{"compound": "Zn5(ClO4)(NO3)9", "space_group": "#1", "method": "r2SCAN+rVV10", "bulk modulus [GPa]": 25}
{"compound": "La2Fe2N5", "space_group": "#123", "method": "r2SCAN", "bulk modulus [GPa]": 170}
{"compound": "VRe2B", "space_group": "#63", "method": "r2SCAN", "bulk modulus [GPa]": 335}
{"compound": "VNi3Al2", "space_group": "P-3m1", "method": "r2SCAN", "bulk modulus [GPa]": 191}
{"compound": "LaRu2AsP", "space_group": "#129", "method": "r2SCAN", "bulk modulus [GPa]": 118}
{"compound": "BaZn3V2O8(OH)2", "space_group": "R-3m", "method": "r2SCAN", "bulk modulus [GPa]": 102}
{"compound": "Ni3CuAs2Se2", "space_group": "#164", "method": "r2SCAN", "bulk modulus [GPa]": 124}
{"compound": "Cs2SiTe3", "space_group": "#12", "method": "r2SCAN+rVV10", "bulk modulus [GPa]": 12}
{"compound": "TmRu3B2", "space_group": "#191", "method": "PBE", "bulk modulus [GPa]": 228}
{"compound": "NaBiO2", "space_group": "#15", "method": "r2SCAN+rVV10", "bulk modulus [GPa]": 54}
{"compound": "ZrPtGa", "space_group": "#190", "method": "PBE", "bulk modulus [GPa]": 156}
{"compound": "CdZnS2", "space_group": "#122", "method": "r2SCAN+rVV10", "bulk modulus [GPa]": 72}
{"compound": "UTc2Si2", "space_group": "#139", "method": "r2SCAN", "bulk modulus [GPa]": 160}
{"compound": "BaGdAuSe3", "space_group": "#63", "method": "r2SCAN+rVV10", "bulk modulus [GPa]": 53}
{"compound": "UTc2", "space_group": "#63", "method": "r2SCAN", "bulk modulus [GPa]": 168}
{"compound": "RuBe3", "space_group": "P63/mmc", "method": "PBE", "bulk modulus [GPa]": 168}
{"compound": "Ti2CN", "space_group": "#123", "system": "spin-restricted", "method": "r2SCAN", "bulk modulus [GPa]": 282}
{"compound": "α-NaFeO2-type SrHfN2", "method": "r2SCAN", "bulk modulus [GPa]": 168}
{"compound": "L21 Mn2VSi", "method": "r2SCAN", "bulk modulus [GPa]": 255}
{"compound": "CsSrBi", "space_group": "#62", "method": "r2SCAN+rVV10", "bulk modulus [GPa]": 20}
{"compound": "KSnAs", "space_group": "#186", "method": "r2SCAN+rVV10", "bulk modulus [GPa]": 31}
{"compound": "GdIr3B2", "space_group": "#191", "method": "r2SCAN", "bulk modulus [GPa]": 262}
{"compound": "CoGeTe", "space_group": "#14", "method": "r2SCAN", "bulk modulus [GPa]": 111}
{"compound": "MgCu2-type SmRu2", "method": "PBE", "bulk modulus [GPa]": 160}
{"compound": "trinickel silicide", "space_group": "#194", "method": "r2SCAN", "bulk modulus [GPa]": 240}
{"compound": "MnO2", "space_group": "I41/amd", "method": "r2SCAN+U", "bulk modulus [GPa]": 192, "experiment": "MnO2 (pyrolusite, P42/mnm): bulk modulus = 260 GPa (isothermal)"}
{"compound": "chalcopyrite zinc silicon arsenide", "space_group": "#122", "method": "r2SCAN", "bulk modulus [GPa]": 77}
{"compound": "scheelite-type UGeO4", "method": "r2SCAN+U", "bulk modulus [GPa]": 189}
{"compound": "K4CdP2", "space_group": "#166", "method": "r2SCAN+rVV10", "bulk modulus [GPa]": 19}
{"compound": "ZnNi2F6", "space_group": "#136", "method": "r2SCAN", "bulk modulus [GPa]": 124}
{"compound": "ScNi2Si2", "space_group": "I4/mmm", "method": "PBE", "bulk modulus [GPa]": 144}
{"compound": "Cr3CP", "space_group": "#63", "method": "r2SCAN", "bulk modulus [GPa]": 151}